With optB88-vdW//rev-vdW-DF2, we obtain for chd adsorbed on Mo(110) precovered with 2.3 (Cp) per nm² (1.75 nm² cell, chd: 1,3-cyclohexadiene) (remark: the same calculation in rev-vdW-DF2 missed its lab check on clean surfaces; the clean surface's cell may differ in width) a change in adsorption energy from the clean surface (positive if weaker) of 0.40 eV.
With r2SCAN, we obtain for an O atom (bonded to 4 In; 2.50 Å from the defect) at interstitial H (charge +1; as a hydroxyl; nearest metals In at 2.4 Å, In at 2.7 Å, In at 2.7 Å, In at 2.8 Å and In at 2.8 Å) in a-In2O3 (remark: not checked against measurements; a learned potential made the glass; without the cell's charged background, about 0.2 eV higher per unit of positive charge; with the core hole its sign may differ) an initial-state O 1s binding-energy shift (relative to its element's mean in the defect-free film) of 0.02 eV and an initial-state O 1s binding-energy shift (relative to the same atom without the defect) of 0.04 eV.